Simulation summary

* Zr4GeC2As (space group P-6m2, #187), (11-20) facet, 6.7 Å thick film: DFT-LDA work function φ 3.55 eV
* Sn3Ge2 (space group F222), Si substituting for Sn (site 2 of 3), 1 in 18: r2SCAN+SOC electronic density of states near the Fermi level (within about 0.4 eV) 0.057 states/eV per atom
* TaW4Mo (space group P-3m1, #164), neutral Ta-on-W antisite defect (next to 3 Mo and 5 W), supercell size: 36 atoms: r2SCAN meta-GGA average nearest-neighbor outward relaxation at the defect site 0.019 Å, maximum change in position of a host atom 0.025 Å
* δ-Cr: r2SCAN meta-GGA electronic density of states near the Fermi level (within about 0.4 eV) 0.693 states/eV per atom
* MgBiO3 (space group R-3), (11-20) surface, 11.1 Å film: HISS+SOC (remark: doubtful: it includes the strain energy of another functional's geometry) surface energy σ 0.72 J/m^2
* Fe3CoPt2Ni2 (space group Pmmm), Al substituting for Fe (next to 4 Fe, 4 Ni and 4 Pt), 1 in 12: SevenNet-l3i5 (machine-learned potential) substitution energy -2.06 eV
* V8Co (space group I4/mmm, #139), (110) facet, 12.3 Å thick film: DFT (PBEsol) electronic density of states near the Fermi level (within about 0.2 eV) 1.162 states/eV per atom
* Lu2Ni2In (space group P4/mbm, #127), (100) facet, 7.2 Å thick film: r2SCAN+SOC (remark: doubtful: it includes the strain energy of another functional's geometry) surface energy σ 1.54 J/m^2
* Pt2AgTe3 (space group P-3m1, #164), (0001) facet, 5.2 Å thick film: MS-PBEl electron affinity χ 4.18 eV
* NiAu8 (space group I4/mmm, #139), (001) facet, 6.0 Å thick film: MACE-MPA-0 (machine-learned potential) surface energy σ 0.95 J/m^2
* MoPd2 (space group I4/mmm), In substituting for Pd, 1 in 18: r2SCAN meta-GGA substitution energy -0.12 eV
* Hf4C2SbTe (space group P-6m2, #187), N-for-C substitution, site fraction 1/8: r2SCAN+SOC substitution energy -0.88 eV